DFT results

With DFT-PBEsol, we obtain for a (010)-oriented surface of orthorhombic CdSb (Pbca) (8.3 Å film) a computed direct gap E$_{g}$,dir of 0.879 eV. Calculations on a (100) film of RbAuS (about 10 Å thick) with DFT-HSE06 yield a computed direct gap E$_{g}$,dir of 2.919 eV.